First-principles data

When ZrSc5N6 (C2/m) is calculated with DFT (PBE), the mass density is 4.768 g/cm³, the mean nearest-neighbour distance is 2.255 angstrom, the length of lattice vector a is 5.546 angstrom, the unit-cell parameter b is 9.606 angstrom, the c-axis lattice parameter is 5.546 angstrom and the angle β between the conventional lattice vectors a and c is 109.4 °.